D513 Ni2Al3(11-20) with a flat, clean surface, periodic surface cell of 135 Å² | DFT (r2SCAN) (remark: not checked against measurements) | share of surface-reflected electrons that conserve k∥: 1 | share of reflected electrons that change band: 0.14
bcc Mo(211) with a thin MoO₂ capping layer made by melt-quenching, layer atom density 41 per nm², sample mean (N = 2), simulation cell area 146 Å² | DFT (r2SCAN) (remark: not checked against measurements; a learned potential made the layer; a lower electronic state was found but not used) | share of surface-reflected electrons that conserve k∥: 0.39 | share of reflected electrons that change band: 0.37
fcc Cu(110) capped with a thin melt-quenched Ta layer, layer atom density 26 per nm², sample mean (N = 2), simulation cell area 108 Å² | DFT (r2SCAN) (remark: not checked against measurements; a learned potential made the layer; so thin a layer can crystallize, which makes the result depend on the cell) | share of surface-reflected electrons that conserve k∥: 0.18 | share of reflected electrons that change band: 0.00
Pnma Rh2Si(010) with one adsorbed Cl atom per cell, periodic surface cell of 80 Å² | DFT (r2SCAN) (remark: not checked against measurements; a wider cell would probably scatter more) | share of surface-reflected electrons that conserve k∥: 0.67 | share of reflected electrons that change band: 0.54
face-centred cubic iridium (111) surface carrying one aluminum adatom per surface cell, periodic surface cell of 102 Å² | DFT (r2SCAN) (remark: not checked against measurements) | share of surface-reflected electrons that conserve k∥: 0.67 | share of reflected electrons that change band: 0.44
CsCl-type IrAl(110) with one adsorbed F atom per cell, 101 Å² surface cell | DFT (r2SCAN) (remark: not checked against measurements; a wider cell would probably scatter more) | share of surface-reflected electrons that conserve k∥: 0.98 | share of reflected electrons that change band: 0.02
bcc W(110) surface with randomly deposited O at a coverage of 7.9 atoms/nm² after annealing, mean over 2 configurations, 114 Å² surface unit cell | DFT (r2SCAN) (remark: not checked against measurements) | share of surface-reflected electrons that conserve k∥: 0.43 | share of reflected electrons that change band: 0.37
fcc Ir(110) substrate with a thin melt-and-quench TiN coating, layer atom density 45 per nm², sample mean (N = 2), simulation cell area 125 Å² | DFT (r2SCAN) (remark: not checked against measurements; a learned potential made the layer; so thin a layer can crystallize, which makes the result depend on the cell) | share of surface-reflected electrons that conserve k∥: 0.53 | share of reflected electrons that change band: 0.37